Computed values

LAK on r2SCAN geometries run on amorphous indium zinc oxide with an atomic In:Zn ratio of 1:3, O atom (bonded to 3 In and 1 Zn; to 3 In and 2 Zn without the defect; 2.93 Å from the defect) at an O vacancy (charge +2; the missing O was bonded to 1 In and 3 Zn; nearest metals Zn at 2.2 Å, Zn at 2.4 Å, Zn at 2.4 Å, In at 2.6 Å and Zn at 3.1 Å) (remark: such values missed their lab check; a learned potential made the glass) finished: quadrupole coupling C_Q of ¹⁷O = -1.45 MHz
PBE0-D3(BJ)/SMD//B3LYP-D4 with no outer waters run on the aqueous equilibrium [Cr(C6H4O2)(H2O)4]⁺ + C6H4O2²⁻ ⇌ [Cr(C6H4O2)2(H2O)2]⁻ + 2 H2O, ligand, in any protonation state: catecholate (remark: the same calculation in ωB97M-V/SMD missed its lab check; the method's mean absolute error on like measurements is 10.0 log units) finished: log10 of the binding constant at 25 °C = 31.0
r2SCAN+rVV10 run on CuCl(110) facet, reaction Cu* + Cl* + Hacnac(g) → Cu(acnac)* + HCl(g) (acnac = 4-iminopent-2-en-2-olate) at a top Cu atom (originally bonded to 3 Cl), in-plane supercell area: 1.60 nm2 (remark: not checked against measurements; the whole slab distorted, so it may not be the real surface) finished: reaction energy of the ligand's uptake = 0.32 eV
rev-vdW-DF2 run on Sb/W2N(001) (single adatom, clean surface, tetragonal β-Mo2N structure type) (remark: the surface is metastable, as it has a lower form) finished: distance to the nearest W atom (at its lowest site) = 2.84 Å, height above the clean surface's outermost atom (at its lowest site) = 1.72 Å, Bader charge (at its lowest site) = -0.34 e, magnitude of its Hirshfeld spin moment (at its lowest site) = 0.00 μB
RPBE run on diffusion of Ru along the coincidence interface between Ir(111) and Ti-terminated TiN(111), 16:13 heterointerface supercell, azimuthal angle 13.9°, misfit strain of 0.8% and 0.8% accommodated in TiN (remark: the same calculation in r2SCAN missed its lab check; an idealized interface; metastable, as the host can rebuild around the defect; not relaxed in its magnetic state) finished: segregation energy from its most stable site in bulk Ir (negative if bound) = 0.03 eV
HSE run on c-boron nitride, substitutional Zn impurity at the B site, charge +1, spin 1, about C3v symmetry, nucleus: B with 4 N at 1.56 to 1.57 Å, 2.78 Å from the atom with the most spin, mean of 6 alike (remark: in a test radical the isotropic part was over 25% off the all-electron value) finished: principal ¹¹B hyperfine value (smallest in size) = -1.32 MHz, principal ¹¹B hyperfine value (middle in size) = -1.96 MHz, principal ¹¹B hyperfine value (largest in size) = -2.15 MHz, core-polarization part of the isotropic ¹¹B hyperfine coupling = 0.16 MHz
PBEsol ΔSCF on r2SCAN+rVV10 geometries run on Ru(0001)-(1×1)-H with H in all fcc hollows, S atom (in a molecule with no bond to the surface; bonded to H and C) of intact adsorbed PhSH, adsorption density 0.99 nm⁻² (remark: not checked against measurements; a charge-transfer final state, so the main line may lie higher) finished: core-level S 2p3/2 binding-energy shift (relative to S bonded to H and C in gaseous PhSH, after adding the adsorbate-free surface's work function) = -1.10 eV
binary-encounter-Bethe (BEB) theory on Hartree-Fock orbitals with an ωB97M-V threshold run on gaseous S(NMe2)2, name: bis(dimethylamido)sulfur (remark: not checked against measurements) finished: electron energy at the peak of the ionization cross section = 74 eV
harmonic transition-state theory on optB88-vdW//rev-vdW-DF2 run on SiH2Cl2* → SiH2Cl* + Cl*, Co/Si-terminated CoSi(100), 0.6 iPr-dad nm⁻² precoverage, 1.56 nm² cell, iPr-dad: 1,4-diisopropyl-1,4-diazabutadiene (remark: the same calculation in rev-vdW-DF2 missed its lab check on clean surfaces' barriers; the barrier may be far too high, as the path may not begin at the reactant's lowest pose) finished: log10 of the backward rate constant in s⁻¹ (300 °C, per site at unit coverages) = 7.0, log10 of the reaction probability per collision from the gas (300 °C, if the layer doesn't block it) = 0.0
r²SCAN run on molybdenum (Mo) (No. 229), Ag_Mo-O_i pair, supercell with 108 lattice sites (remark: not checked against measurements; the interaction reaches far, so further shells and periodic images may matter) finished: binding energy (of the most stable configuration found, positive if they attract) = 0.625 eV
r2SCAN on r2SCAN+rVV10 geometries run on silicon-rich amorphous SiN:H containing 13 at.% hydrogen (modeled as Si52N56H16), one NH3 molecule, at one cell's bottleneck, in a ring of 8 Si and 7 N atoms, centred 1.47 Å from the nearest atom of the undisturbed glass, closest contact H to H 1.57 Å (remark: not checked against measurements; the glass is a bond-switching model; for the intact gas, which may also react with the glass; one of the path's saddles is unconfirmed, so the barrier may be too low; a lower path may be missing) finished: barrier to permeation (highest point of the easiest path through the glass, relative to the free gas) = 3.45 eV, barrier to diffusion (highest point of the easiest path through the glass, relative to the lowest site) = 3.81 eV
B3LYP-D4/C-PCM run on the fourth transition state in the aqueous cleavage of the Si-N bond of SiF2-NH in the ring SiF2NH(SiH2NH)3 (a cluster model of silicon nitride) by OH⁻, 3 further explicit waters, etchant at 1 mol/L, associative path; at this point: Si-N breaks and H transfer finished: Si-N distance (bond to the leaving group) = 2.397 Å, magnitude of the imaginary frequency = 195 cm-1
transition-state theory on RPBE with r2SCAN+rVV10's prefactor run on single indium adatom at an A-type step, with its square microfacet, on Os(0001) (remark: the same calculation in r2SCAN+rVV10 missed its lab check on barriers) finished: rate per path of descending the step by a hop (25 °C) = 2e+09 s⁻¹, rate per path of descending the step by a hop (100 °C) = 6.4e+09 s⁻¹, rate per path of descending the step by a hop (250 °C) = 2.3e+10 s⁻¹
HSE run on monoclinic zirconium(IV) oxide, oxygen-site selenium (Se_O), charge +3, spin 1/2, on the O site with 3 Zr at a mean 2.09 Å, about C1 symmetry, nucleus: O with 1 Se at 2.04 Å and 3 Zr at 2.15 to 2.35 Å, 2.04 Å from the atom with the most spin (remark: this charge is never the stable one) finished: principal ¹⁷O hyperfine value (smallest in size) = -4.63 MHz, principal ¹⁷O hyperfine value (middle in size) = -6.31 MHz, principal ¹⁷O hyperfine value (largest in size) = -61.0 MHz, core-polarization part of the isotropic ¹⁷O hyperfine coupling = 14.9 MHz
binary-encounter-Bethe (BEB) theory on Hartree-Fock orbitals with an ωB97M-V threshold run on gaseous GeCl(NH2)3, name: triaminochlorogermane (remark: this method missed its lab check) finished: peak total electron-impact ionization cross section = 13.3 Å²
r²SCAN run on Pt at the Σ3 (112)[1-10] symmetric tilt grain boundary in fcc Rh, one solute atom per 0.71 nm² (remark: only its sign was checked against measurements) finished: Rice-Wang change in the work of separation per solute atom (negative if embrittling) (solute left where the cleavage finds it) = -0.17 eV, change in the work of separation per area (solute left where the cleavage finds it) = -0.04 J/m²
ωB97M-V/SMD//B3LYP-D4 run on cleavage of the Si–N bond of the silicon nitride cluster model Si(OH)3-NH2 by HF in aqueous solution, no extra explicit waters, [etchant] = 1 mol/L, by an associative mechanism (remark: this method missed its lab check; ωB97M-V's Si-N barriers are far below those from measured etch rates) finished: Gibbs energy barrier at 25 °C (largest rise from the reactants or any minimum reached first) = 19.8 kJ/mol, log10 of the Eyring rate per bond in s⁻¹ (25 °C, 1 mol/L of etchant) = 9.3
r2SCAN on HSE06 geometries run on bixbyite diindium trioxide (No. 206), indium-site molybdenum (Mo_In), charge +1, spin 1, on the In site with 6 O at a mean 2.19 Å, about C2 symmetry, nucleus: In with 6 O at 2.17 to 2.27 Å, 3.38 Å from the atom with the most spin, mean of 2 alike (remark: the isotropic part lacks core polarization) finished: isotropic ¹¹⁵In hyperfine coupling a = 144 MHz, axial ¹¹⁵In hyperfine coupling b (A∥ = a + 2b) = 1.54 MHz
HSE06 ΔSCF on r2SCAN+rVV10 geometries run on Cl-terminated Si0.5Ge0.5(100)-(2×1) (one Cl per dimer atom), surface Cl atom (bonded to Si of the adsorbate; 2.4 Å above the adsorbate-free surface's top heavy atom) beside reacted trisilylamine (split into ClH8NSi3 (with Cl from the slab, with no bond to the surface) and H (on Ge)), adsorption density 0.82 nm⁻² (remark: its lab check passed, but had no case like this; one random arrangement of the alloy; other products may be lower) finished: core-level Cl 2p3/2 binding energy (from the vacuum level of the adsorbate-free surface, calibrated to one measured line) = 204.97 eV
r2SCAN on r2SCAN+rVV10 geometries run on (101) face of alpha-cristobalite SiO2 carrying 4.9 hydroxyls per square nanometre as single silanols, C atom (in C6H18SbSi2Sn; bonded to 3 H and Si; one of 6 alike) of the adsorbed product of the step O-SnCl* + Sb(SiMe3)3 → O-Sn(Sb(SiMe3)2)* + SiMe3Cl (earlier: SnCl2 binds at O-H and loses Cl as HCl), adsorption density 0.61 nm⁻² (remark: the product may have lower forms; less sure, as electrons probably drifted into a level that the hole pulls down) finished: Bader charge of C (with the core hole, counting its charge) = -1.40 e, adsorbate's gain of Bader electrons with the core hole (which overstates the charge transfer) = 0.09
PBEsol on HSE06 geometries run on wurtzite AlN (P63mc), Zn on Al's site next to Zn on Al's site, charge +1, spin 3/2, about Cs symmetry, nucleus: Al with 4 N at 1.88 to 1.89 Å, 3.73 Å from the atom with the most spin, mean of 2 alike finished: quadrupole coupling eQVzz/h of ²⁷Al = -2.11 MHz, net spin on the atom (in its Voronoi cell) = 0.004 electrons
r2SCAN-D4/SMD//B3LYP-D4 run on aqueous oxidation of the Si-Ge bond in Si(GeH3)2(OH)-GeH3, a cluster model of SiGe, by peracetic acid with HF, microsolvated by 3 additional waters, 1 M etchant with its components preassociated, oxidation via a stepwise route (remark: this method missed its lab check) finished: Gibbs energy of the reactant complex relative to the separated reactants (25 °C) = 14.9 kJ/mol, Gibbs energy of the first transition state relative to the separated reactants (Si-O forms and H transfer, 25 °C) = 65.5 kJ/mol, Gibbs energy of the intermediate relative to the separated reactants (adduct, 25 °C) = 54.8 kJ/mol, Gibbs energy of the second transition state relative to the separated reactants (Ge-O forms, Si-Ge breaks, O-O breaks and 2 H transfers, 25 °C) = 45.4 kJ/mol, Gibbs energy of the product complex relative to the separated reactants (25 °C) = -419.9 kJ/mol
ωB97M-V/SMD//B3LYP-D4 run on aqueous In-O scission with HCl as the etching species (In(OH)2(H2O)-OIn(OH)2(H2O) cluster for In2O3), 3 additional explicit water molecules, 1 M preassociated etchant, incoming ligand binds to the metal first (remark: this method missed its lab check; the metal has fewer neighbors than in many solids, so may react far more easily than its film; the metal may hold too few waters; ωB97M-V's barriers on metals are below measured ones; forms with a further bridge, which can be much lower, were left out) finished: gas-phase electronic part of the Gibbs energy barrier at 25 °C = 53.0 kJ/mol, continuum solvation part of the Gibbs energy barrier at 25 °C = -20.8 kJ/mol, zero-point part of the Gibbs energy barrier at 25 °C = -0.6 kJ/mol, thermal enthalpy part of the Gibbs energy barrier at 25 °C = -3.2 kJ/mol, entropic (-TΔS) part of the Gibbs energy barrier at 25 °C = 6.1 kJ/mol
r²SCAN run on Re (P63/mmc), V migration by the vacancy mechanism, on Re's site, paired with a vacancy of Re finished: Bader charge of V (in the lowest state) = 1.08 e, magnetic moment of V (in the lowest state) = 0 μB, relaxation volume (in the lowest state) = -5.6 Å³, shortest V-Re distance (in the lowest state) = 2.63 Å